- La2MnTiS6 (space group P21/c): r²SCAN bulk over shear modulus 2.16, longitudinal sound speed 5.33 km/s, transverse sound speed 2.85 km/s, mean sound speed 3.18 km/s, Debye temperature 341 K, minimum lattice thermal conductivity 0.79 W/(m K)
- Pd2Pt3B2 (space group C2/m): r²SCAN (remark: metallic, and in good metals electrons carry most of the heat) bulk over shear modulus 5.34, longitudinal sound speed 3.90 km/s, transverse sound speed 1.51 km/s, mean sound speed 1.71 km/s, Debye temperature 217 K, minimum lattice thermal conductivity 0.70 W/(m K)